Crystal; Space group; Case; Method; Mean distance to the nearest neighbour [Å]; Distance between the film's outermost nuclei [Å]; Shortest distance between two atoms [Å]
Pd4RhY5(101); P4/mmm; 13.5 Å film; r2SCAN meta-GGA; 2.881; 12.57; 2.671